ωB97M-V/SMD//B3LYP-D4 with 12 explicit outer waters run on Ge(C4H3O5)(OH)3²⁻ ion in water solution, trigonal bipyramidal, singlet, ligand bound by 1 alcohol O and 1 carboxyl O; ligand, in any protonation state: L-malate finished: sum of IAO charges on the outer-shell water molecules = -0.52 e